Simulation summary

| Crystal | Case | Functional | Remark | Lowest unoccupied eigenvalue of the upper half of the slab, aligned to the vacuum level [eV] |
|---|---|---|---|---|
| a rearranged form of fluorinated rutile TiO2(110), with terminal F and bridging F, after replacing 3.5 O per nm² by 2 F each | 1.15 nm² cell | HSE06//r2SCAN+rVV10 | a rebuilt layer, which a real surface needn't reach; sensitive to the slab's thickness | -5.51 |